HfSnS2Te2 (P3m1)
functional: HSE06+D3(BJ)
remark: without LO-TO splitting
maximum zone-center phonon frequency (no LO-TO splitting): 313 cm⁻¹

NbMo$_{5}$PtIr (No. 25)
functional: DFT-PBEsol
remark: without LO-TO splitting
maximum zone-center phonon frequency (no LO-TO splitting): 317 cm⁻¹

CsRbLi$_{2}$S$_{2}$ (No. 99)
functional: Hartree-Fock
remark: doubtful: the cell isn't fully relaxed; without LO-TO splitting
maximum zone-center phonon frequency (no LO-TO splitting): 384 cm⁻¹

In4P3Sb (R3m), on the lattice of In4As3Sb
functional: DFT-r2SCAN
remark: without LO-TO splitting
maximum zone-center phonon frequency (no LO-TO splitting): 297 cm⁻¹

Zr2Sn (Cmmm)
functional: SevenNet-0 (machine-learned potential)
remark: without LO-TO splitting
maximum zone-center phonon frequency (no LO-TO splitting): 144 cm⁻¹

Ba$_{3}$HfZr$_{2}$O$_{9}$ (No. 164), +2.25% shear strain between [0001] and [11-20]
functional: DFT-HSE06
remark: without LO-TO splitting
maximum zone-center phonon frequency (no LO-TO splitting): 798 cm⁻¹

ZrTi3S8 (R-3m)
functional: optB88-vdW
remark: without LO-TO splitting
maximum zone-center phonon frequency (no LO-TO splitting): 370 cm⁻¹

B1 PbSe, +3.6% shear strain between [001] and [110]
functional: optB88-vdW
remark: without LO-TO splitting
maximum zone-center phonon frequency (no LO-TO splitting): 51 cm⁻¹
measured: unstrained PbSe (NaCl type, Fm-3m): zone-centre TO phonon = 44 cm⁻¹ (77 K)

CsGaSe$_{2}$ (No. 5)
functional: DFT-PBEsol
remark: without LO-TO splitting
maximum zone-center phonon frequency (no LO-TO splitting): 289 cm⁻¹

Ra2MgF6 (I4/mmm)
functional: PET-MAD-S 1.6 (machine-learned potential)
remark: without LO-TO splitting
maximum zone-center phonon frequency (no LO-TO splitting): 499 cm⁻¹

Sc2NbGaC (P4/mmm)
functional: DFT-HSE06
remark: without LO-TO splitting
maximum zone-center phonon frequency (no LO-TO splitting): 663 cm⁻¹

Pt$_{5}$Zn (No. 65)
functional: DFT-r2SCAN
remark: without LO-TO splitting
maximum zone-center phonon frequency (no LO-TO splitting): 191 cm⁻¹

SiGe$_{7}$ (No. 146)
functional: DFT-PBEsol
remark: without LO-TO splitting
maximum zone-center phonon frequency (no LO-TO splitting): 341 cm⁻¹

TiMo$_{2}$Ru$_{3}$ (No. 123), on the lattice of TiTa2Ru3
functional: DFT-PBEsol
remark: without LO-TO splitting
maximum zone-center phonon frequency (no LO-TO splitting): 267 cm⁻¹

MoPd$_{3}$ (No. 139)
functional: AM05
remark: without LO-TO splitting
maximum zone-center phonon frequency (no LO-TO splitting): 226 cm⁻¹

cubic V$_{3}$Si, -1% uniaxial strain along [110]
functional: PET-MAD-S 1.6 (machine-learned potential)
remark: without LO-TO splitting
maximum zone-center phonon frequency (no LO-TO splitting): 369 cm⁻¹